r2SCAN on r2SCAN+rVV10 geometries run on α-cristobalite SiO2(101) with 4.9 single silanols per nm², C atom (in C5H15N2Si; bonded to 3 H and Si) of the adsorbed product of the step O-H* + SiMe2(NMe2)2 → O-SiMe(NMe2)2* + CH4, coverage 0.61 per nm² (remark: the product may have lower forms) finished: Bader effective charge of carbon in the ground state = -0.79 e, atoms-in-molecules (AIM) charge on C with the core vacancy present and its charge counted = -1.40 e, extra electrons in the adsorbate's Bader volumes with the core hole relative to the ground state (overestimate of charge transfer) = 0.07